Computed values

Mg2RuGa in No. 194, (10-10)-oriented surface, film 3.7 angstroms in thickness / PBEsol / E_vac − EF: 3.37 eV
MgYSn2 in I4/mmm, (100) surface, 9.0 Å film / LDA (remark: doubtful: it includes the strain energy of another functional's geometry) / surface formation energy: 0.94 J/m²
MgLaRh4 in No. 216, neutral lanthanum-site vacancy, 24 atoms/cell / PBEsol / mean density of states in a window of roughly ±0.4 eV centred on EF: 1.127 states/eV per atom
CsRbAgSb in P21/m, neutral Rb vacancy, 32-atom cell / PBEsol / mean radial shift ⟨Δr⟩ of the defect's first neighbours (negative if inward): -0.027 Å / maximum atomic displacement in the host lattice: 0.735 Å
Sn2NiF6 in No. 147, atomically thin sheet, layer number N = 1 / r2SCAN / net spin moment: 0.22 μ_B/atom
CaNiRuGe2 in No. 119, (100)-oriented surface, film 8.0 angstroms in thickness / vdW-DF-C09 / mean density of states in a window of roughly ±0.2 eV centred on EF: 0.518 states/eV per atom
MgAu2ZnAl in No. 156, (11-20)-oriented surface, film 4.4 angstroms in thickness / PBEsol / surface formation energy: 0.95 J/m²
Ga2BN3 in No. 38 / HSE06 / hole conductivity effective mass (directional harmonic mean): 2.640 m0
AlGaTeSe4 in I-4 / PBEsol / polycrystalline longitudinal elastic wave velocity vl: 3.210 km/s / polycrystalline shear wave velocity: 2.062 km/s / Debye temperature from elastic wave velocities: 230.2 K
InGa4AlSb6 in No. 3 / r²SCANh / theoretical maximum gap around the Fermi energy: 0.962 eV / theoretical electronic gap between occupied and empty levels: 0.962 eV
Au9CuIn2 in No. 123, substitutional cobalt impurity at the gold site (site 4 of 4), 1/18 substitution / AM05 / mean density of states in a window of roughly ±0.4 eV centred on EF: 0.433 states/eV per atom / spin polarization P close to the Fermi level: -25.99 % / largest local magnetic moment (spin contribution): 1.506 μB
ordered Ge0.4Si0.6 in No. 74, neutral germanium-site vacancy (next to 2 Ge and 2 Si), Ge-rich environment, 50 atoms per supercell / SevenNet-0 (machine-learned potential) / E_form: 1.90 eV
TlAuSe in No. 12, substitutional bismuth impurity at the selenium site, 1/12 substitution / PBEsol / substitution energy: 1.23 eV
ordered LaP0.8As0.2 in No. 71, (010)-oriented surface, film 12.0 angstroms in thickness / HISS+SOC (remark: doubtful: this k-mesh is coarse for a metal) / electron affinity (EA): 3.71 eV
FeCo4 in No. 164, (10-10)-oriented surface, film 8.5 angstroms in thickness / PBEsol / E_vac − EF: 4.87 eV
Cd8S7Se in R3m, neutral S interstitial, 48-atom cell / HSE12 / theoretical maximum gap around the Fermi energy: 1.252 eV / theoretical electronic gap between occupied and empty levels: 1.252 eV
Ti2Co in No. 227, substitutional scandium impurity at the titanium site (6-fold site), 1/16 substitution / PBEsol / mean density of states in a window of roughly ±0.4 eV centred on EF: 1.179 states/eV per atom
MgCd2Hg2Te5 in Imm2, (010) surface, 4.6 Å film / HSE06 / average nearest-neighbor distance: 2.751 Å / slab thickness between the outermost nuclei: 2.885 Å / shortest interatomic contact: 2.730 Å
Cr2Pt6B, (111) slab, roughly 14 angstroms thick, using the ordered phase's crystallographic axes / HSE06 / theoretical E_gap: 0.00 eV
Mg4Sc3Ag in No. 123, substitutional cadmium impurity at the scandium site (14-fold site), 1/12 substitution / r2SCAN / unit-cell edge length a: 3.492 Å / cell parameter along the c axis: 14.28 Å / ⟨dNN⟩ (dopant site, 14-fold coordination): 3.263 Å / change in cell volume per atom: -0.730 %
Mg5VO6 in No. 12 / PBEsol / Debye temperature from elastic wave velocities: 855.1 K
Lu3NiGa2InGe2 in No. 38 / HSE06 (remark: doubtful: it includes the strain energy of another functional's geometry) / energy relative to the composition-weighted average of Lu3NiGa2Ge3 and Lu3NiGa2In3 in their P-62m forms: 8.787 meV/atom
Hf2Ni4ZnAl in No. 164, (11-20)-oriented surface, film 10.1 angstroms in thickness / r2SCAN / E_vac − EF: 4.43 eV
WFeIr6 in P4/mmm / PBEsol / mean density of states in a window of roughly ±0.4 eV centred on EF: 0.719 states/eV per atom / largest local magnetic moment (spin contribution): 2.924 μB
LaPdIn2, (001) slab, thickness t ≈ 11 Å / rev-vdW-DF2 / E_vac − EF: 4.00 eV
AuInSn in F-43m / LAK (remark: doubtful) / mean density of states in a window of roughly ±0.4 eV centred on EF: 0.354 states/eV per atom
YScIn2N4 in C2/m / PET-OMAD-S (machine-learned potential) / VRH shear modulus G: 101.4 GPa / E_VRH: 254.4 GPa / Poisson's ratio (Voigt–Reuss–Hill average): 0.254
Mg4CuO5 in No. 139, (110)-oriented surface, film 4.2 angstroms in thickness / HSEsol (remark: doubtful: this k-mesh is coarse for a metal) / electron affinity (EA): 3.45 eV
ordered AlP0.25As0.75 in No. 156, (11-20)-oriented surface, film 4.0 angstroms in thickness / r²SCAN+rVV10 / electron affinity (EA): 3.63 eV
MnNiSe2O8 in No. 164, neutral selenium-site vacancy, 36-atom supercell, referenced to the pure elements / PBEsol (remark: not the ground state; doubtful) / E_form: 5.77 eV
Be3ZnS2Se2 in Cmm2, neutral Zn interstitial, 32-atom cell / HSE06 / maximum atomic displacement in the host lattice: 1.978 Å
Hf2ZnC in R-3m / r²SCAN+D3(BJ) / formation energy per atom: -0.68 eV atom⁻¹